Calculated properties

r2SCAN ΔSCF predicts that interstitial H next to interstitial H in rhombohedral LaAlO3 (R-3c) (charge +2, atom: O with 1 H at 0.98 Å, 2 Al at 1.96 to 2.03 Å and 4 La at 2.59 to 3.03 Å, 1.0 Å from the defect) (remark: such values missed their lab check) has an O 1s XPS chemical shift relative to the defect-free host of 2.63 eV, an initial-state component of the oxygen 1s XPS chemical shift, referenced to the defect-free host of 2.06 eV and a screening contribution to the O 1s binding-energy shift with respect to the pristine crystal of 0.57 eV.
PBEsol ΔSCF on HSE06 geometries predicts that an O atom (bonded to 2 Si at 1.64 Å with an angle of 123°; 5.8 Å from the defect's centre; 3.8 Å into the amorphous SiO2 from the other interface) at interstitial H (charge +1; 3.1 Å into the amorphous SiO2 from the interface) in a stack of nitrided SiO2 on 4H-SiC(11-20) (remark: atoms' shifts narrowly missed their lab check; one small model of the interface) has an O 1s binding energy shift relative to the average inside the defect-free amorphous SiO$_{2}$ of 0.56 eV, a ΔE$_{init}$(O 1s) relative to the mean binding energy inside defect-free a-SiO$_{2}$ of 0.59 eV and a final-state shift ΔE$_{FS}$(O 1s) vs. the mean line inside a-SiO$_{2}$ without the defect of -0.03 eV.
r2SCAN ΔSCF on HSE06 geometries predicts that an O atom (bonded to 1 Ga at 1.84 Å and 2 In at 2.12 to 2.17 Å; 5.5 Å from the defect's centre; 3.4 Å into the amorphous InGaZnO4 from the other interface) at an O vacancy (charge 0; 6.5 Å into the amorphous InGaZnO4 from the interface) in a stack of amorphous HfO2 on amorphous InGaZnO4 (remark: atoms' shifts narrowly missed their lab check; one small model of the interface) has an O 1s core-level shift relative to the same atom in the defect-free structure of -0.08 eV.
HSE06 ΔSCF on r2SCAN geometries gives the magnesium–copper complex (Mg$_{Hf}$–Cu$_{i}$) in monoclinic hafnium oxide (charge -3, atom: O with 1 Cu at 2.01 Å, 2 Hf at 2.07 to 2.09 Å, 1 Mg at 2.09 Å and 1 O at 2.54 Å, 2.0 Å from the defect) (remark: such values missed their lab check) an O 1s core-level shift relative to the same site in the perfect crystal of -1.32 eV and a ΔE$_{B}$(O 1s) relative to the perfect-crystal O site average of -1.58 eV.